Calculated properties

- ZrVCo intermetallic [Amm2]: r2SCAN meta-GGA calculated energy band gap 0.00 eV